Computed values

compound; space group; system; method; remark; Eb to the dislocation (Eb > 0 attractive), EF − E_VBM = 0.16 eV [eV]; Eb to the dislocation (Eb > 0 attractive), EF − E_VBM = 0.42 eV [eV]
Si; Fd-3m; Si-site B impurity at the Frank partial bounding an extrinsic stacking fault, Burgers vector 1/3⟨111⟩, line along ⟨110⟩, fault plane (111), core structure: 5/7 ring, with every atom fourfold, one defect per 15.4 Å of line; r2SCAN meta-GGA; this method missed its lab check; 0.71; 0.71